DFT results

At the r2SCAN+D4 level, GeSiSe$_{3}$ (C2/m) shows a magnetic moment per atom of 0.0 Bohr magnetons per atom.